Calculated properties

According to Boltzmann equation in PET-MAD, on a structure that the potential relaxed and DFT didn't, LaTiTaO6 (P6_322, No. 182) (temperature: 300) has a relative coherence contribution to the lattice thermal conductivity at 300 K (BTE, machine-learned potential) of 19.79 %, a relative contribution of four-phonon processes to the scattering of heat-carrying modes at 300 K, from the Boltzmann transport equation with a machine-learned potential of 16.8 %, a Λ at κ_cum/κ_L = 0.5 (MLP-based phonon BTE, 300 K) of 8.7 nm, a BTE-calculated a-axis lattice thermal conductivity κ_L at T = 300 K using a machine learning potential (MLP) of 2.51 W/(m K), a MLIP-BTE κ_l ∥ b at 300 K of 2.51 W/(m K) and a κ_ph ∥ c (300 K, BTE, ML potential) of 2.13 W/(m K). At the r2SCAN level, BeGa2O4 (P2_1/m, No. 11) shows a volumetric mass density of 4.49 g/cm^3, an energy above the convex hull of competing phases of 55 meV/atom and an atomization energy per atom of 5.26 eV/atom. At the r2SCAN+rVV10 level, LiSc2HfO2N2 (R-3m, No. 166) shows a 633 nm reflectivity contrast between light polarizations of 27 points. According to r2SCANh, ScGaO3 (R-3) has a cell volume per atom of 10.6 Å3/atom. According to r2SCAN+U, Na4NiO3 (P21/c) has a heat of formation of -1.28 eV/atom. At the r2SCAN+rVV10 level, TlEu6Ag3Te14 (P63/mcm) shows an elastic shear modulus of 19 GPa and an elastic modulus (E) of 50 GPa. At the DD-RSH-CAM with spin-orbit coupling level, CdCN2 (P6_3/mmc, No. 194) shows a computed energy by which the lowest direct gap exceeds the band gap with the DD-RSH-CAM functional of 0.00 eV. According to HSE06, sulvanite-type Cu3TaS4 (P-43m) (temperature: 300) has a BTE-calculated κ_latt in the direction of easiest heat flow at 300 K (DFT-HSE06) of 4.95 W/(m K), a Tr(κ_L)/3 of the isotope-pure crystal at 300 K from the phonon Boltzmann equation with HSE06 of 4.97 W/(m K), a relative contribution of four-phonon processes to the scattering of heat-carrying modes at 300 K, from the Boltzmann transport equation with HSE06 of 13.0 %, a Λ_50 at 300 K (phonon BTE, HSE06) of 148.2 nm, a lattice thermal conductivity κ_a at 300 K (Boltzmann transport, HSE06 hybrid functional) of 4.95 W/(m K) and a HSE06 phonon thermal conductivity in the b direction at 300 K from Boltzmann transport theory of 4.95 W/(m K). According to Boltzmann equation in r2SCAN+U, Zn2WO4 (C2/c) has a coherence fraction κ_C/κ_L at 300 K (r2SCAN+U, BTE) of 21.95 %, a κ_lat anisotropy ratio (max/min) at 300 K from BTE calculations using r2SCAN with a Hubbard U correction of 2.48, a r2SCAN+U BTE phonon thermal conductivity κ_ph in the direction of poorest heat conduction at 300 K of 0.93 W/(m K), a mean relative phonon linewidth at 300 K (BTE, r2SCAN+U) of 7.45 % and a directionally averaged κ_L at 300 K (BTE, r2SCAN+U) of 1.66 W/(m K). At the r2SCAN level, the (211) surface of SrLaRu2O6 (Pmn21) shows a surface energy per unit area of 1.37 J m-2. At the r2SCAN level, Zn3TiGe2N6(010) (Pna2_1, No. 33) shows a surface energy per unit area of 1.81 J m-2. According to r2SCAN, CsDySb2Te5(001) (Pnma, No. 62) has a surface energy per unit area of 0.15 J m-2. At the r2SCAN level, KBa2CaHf3TaO12 (P1, No. 1) (temperature: 300) shows a r2SCAN BTE lattice thermal conductivity along c at 300 K of 1.99 W/(m K). At the r2SCAN level, CuCo3O7 (P-1, No. 2) shows a largest atomic magnetic moment of 0.87 μ_B, a μ_0M_s of 0.48 T, an absolute DOS spin polarization at E_F of 99 % and an energetic preference for ferromagnetism over the lowest-lying alternative ordering of 5 meV per magnetic atom. According to r2SCAN, LiTiPdIn (F-43m) has a magnetization M of 0.00 μB per atom. According to r2SCAN, AlRhO3(11-20) (R3m, No. 160) has a surface energy per unit area of 2.27 J m-2. According to r2SCAN, the (011) surface of CrCoB8 (P2/m) has a surface energy per unit area of 1.92 J m-2. According to DD-r2SCANH with spin-orbit coupling, Cs2TlAs3P4 (Pnma, No. 62) has a computed energy gap of 2.12 eV. At the r2SCAN level, LaPb3O (P4/nmm) shows a magnetization M of 0.00 μB per atom. According to G0W0 from r2SCAN, with spin-orbit coupling where it matters, at 300 K, RbNaNb2Se4 (P-3m1) (start: r²SCAN, carriers: electrons) has an electron DOS effective mass (G0W0) of 3.71 m_e. According to r2SCAN, SrCa3Ga2Si6 (P3m1) has a magnetization M of 0.00 μB per atom. According to HSE06, Ga2Al2GeO8 (C2/m, No. 12) (temperature: 300) has a HSE06 lattice thermal conductivity κ_lat in the c direction at 300 K from the phonon Boltzmann equation of 17.17 W/(m K) and a Δκ_L/κ_L from natural to isotopically pure composition (HSE06, 300 K) of 1.9 %. According to r2SCAN, LaGaN2 (P3_121, No. 152) has an elastic shear modulus of 66 GPa and an elastic modulus (E) of 173 GPa. At the r2SCAN level, GaAlGeSiAs2 (P3m1, No. 156) shows a lattice thermal conductivity along the most conductive direction at 300 K (BTE, r2SCAN) of 49.82 W/(m K).